Computed values

Ca2AlCrO5 (Ima2) | r2SCAN+U | electron effective mass: 0.90 m₀
TmNd3Tl4S8 (R-3m, no. 166) | r2SCAN+rVV10 | electron effective mass: 0.91 m₀
SnGe2Si (I-42d) | r²SCAN | electron effective mass: 0.16 m₀
InYSrBr6 (P-31c, no. 163) | r2SCAN+rVV10 | electron effective mass: 1.40 m₀
Bi2InCs3 (Ibam, no. 72) | r2SCAN+rVV10 | electron effective mass: 0.15 m₀
TaCu3Te2Se2 (Cmm2, no. 35) | r2SCAN+rVV10 | electron effective mass: 1.00 m₀
PaAgSe3 (C2/m, no. 12) | r2SCAN+rVV10 | electron effective mass: 9.20 m₀
YCo2CmO6 (Pmc21) | r2SCAN+U | electron effective mass: 1.20 m₀
Ti4Li8O11 (P1, no. 1) | r2SCAN+U | electron effective mass: 5.00 m₀
C20H10Cl2N2O2 (P-1, no. 2) | r2SCAN+rVV10 | electron effective mass: 3.10 m₀
C12H12BrP (C2/m, no. 12) | r2SCAN+rVV10 | electron effective mass: 2.10 m₀
CsMo3O8 (P-3m1) | r2SCAN+U | electron effective mass: 2.60 m₀
In2Mg2Se4S (P-3m1, no. 164) | r2SCAN+rVV10 | electron effective mass: 0.17 m₀
PdCaF6 (R-3, no. 148) | r²SCAN | electron effective mass: 7.20 m₀
CrTlFr2F6 (Fm-3m, no. 225) | r2SCAN+U | electron effective mass: 1.80 m₀
C20H12FeN8Pd (P-1, no. 2) | r2SCAN+rVV10 | electron effective mass: 30.00 m₀
KRb2H3 (Immm, no. 71) | r2SCAN+rVV10 | electron effective mass: 0.51 m₀
Rb7O2Cl3 (I4/mmm, no. 139) | r2SCAN+rVV10 | electron effective mass: 0.47 m₀
Ga2BaSe4 (Cccm, no. 66) | r2SCAN+rVV10 | electron effective mass: 0.38 m₀
HfCe4O10 (R-3m, no. 166) | r²SCAN | electron effective mass: 18.00 m₀
SnZnAg2TeS3 (Cm, no. 8) | r2SCAN+rVV10 | electron effective mass: 0.14 m₀
Nb2NaKO6 (Pm, no. 6) | r²SCAN | electron effective mass: 0.57 m₀
NaTbF4 (I41/amd) | r²SCAN | electron effective mass: 0.56 m₀
AuYTe2 (Cm, no. 8) | r2SCAN+rVV10 | electron effective mass: 0.48 m₀